optB86b-vdW on r²SCAN geometries run on TiRu in Pm-3m, Ta dissolved, chemical potentials bounded by the elemental phases or spontaneous vacancy formation, competing compounds not considered (remark: the same calculation in r2SCAN missed its lab check; this route is in doubt) finished: activation energy for Ru-vacancy-mediated diffusion at equilibrium under Ru-rich conditions, referenced to the most stable site = 9.32 eV, equilibrium Ea for Ru-vacancy-assisted diffusion from the ground-state site, Ti-rich = 5.23 eV